Simulation summary

wurtz-stannite Ag<sub>2</sub>CdS<sub>4</sub>Si was studied in DFT (r2SCAN), where its heat of formation equals -0.58 eV/atom.
Within DFT (r2SCAN), SrGeO3 in P212121 is found to have a heat of formation of -2.48 eV/atom.
Within OFR2, Pd4S in P-421c is found to have a heat of formation of -0.19 eV/atom. Measurements on it find a formation enthalpy of -67 kJ/mol (298 K).
Within DFT (r2SCAN), Ca2SnO4 in Pbca is found to have a heat of formation of -2.69 eV/atom.